HfMoSn2S8 (C2/m), +1.6% biaxial strain in the (001) plane
functional: r2SCAN-L
electronic density of states near the Fermi level (within about 0.4 eV): 0.462 states/eV per atom

SrPdIn (Pnma)
functional: HSE06
electronic density of states near the Fermi level (within about 0.4 eV): 0.428 states/eV per atom

niobium monoboride (Pnma)
functional: PBEsol
electronic density of states near the Fermi level (within about 0.4 eV): 0.232 states/eV per atom
G_VRH: 210.0 GPa
Young's modulus (Voigt–Reuss–Hill average): 503.4 GPa
VRH Poisson's ratio: 0.199
polycrystalline longitudinal sound velocity: 8.537 km/s
aggregate shear-wave velocity VS: 5.236 km/s

U2RuGa8 (P4/mmm), ε_[001] = +2.4%, uniaxial
functional: r2SCAN
remark: not the ground state
electronic density of states near the Fermi level (within about 0.4 eV): 0.525 states/eV per atom
spin polarization P close to the Fermi level: 19.88 %
largest local spin magnetic moment μ_spin: 2.316 Bohr magnetons

Al2NbW5 (Cmmm)
functional: r2SCAN+SOC
electronic density of states near the Fermi level (within about 0.4 eV): 0.650 states/eV per atom

phosphorus pentaiodide (P4/nmm), pressure: 4 GPa
functional: r2SCAN+D3(BJ)
remark: doubtful
electronic density of states near the Fermi level (within about 0.4 eV): 0.544 states/eV per atom

MoMnPt4Al2 (P4mm)
functional: MS0
electronic density of states near the Fermi level (within about 0.4 eV): 0.554 states/eV per atom
largest local spin magnetic moment μ_spin: 3.881 Bohr magnetons

TiAlB4 (P6/mmm), -3% (11-20) biaxial strain
functional: PBEsol
electronic density of states near the Fermi level (within about 0.4 eV): 0.192 states/eV per atom
strain-induced change in total energy: 29.12 meV per atom
average of the two in-plane principal stresses (tension taken as positive): -19.28 GPa

Magnéli phase V9O17
functional: r2SCAN
remark: doubtful: the cells may differ in a second way, such as a distortion that only some of them made, so their differences needn't come from the stated change
electronic density of states near the Fermi level (within about 0.4 eV): 0.390 states/eV per atom
largest local spin magnetic moment μ_spin: 1.258 Bohr magnetons

C24H12Cl4N4O2S8 (P-1)
functional: mBEEF
electronic density of states near the Fermi level (within about 0.4 eV): 0.082 states/eV per atom

VMoB2 (Pm)
functional: PBEsol
electronic density of states near the Fermi level (within about 0.4 eV): 0.451 states/eV per atom

Cs3RbIr2Cl2Br10 (Pmm2), pressure: 2 GPa
functional: PBEsol
electronic density of states near the Fermi level (within about 0.4 eV): 0.655 states/eV per atom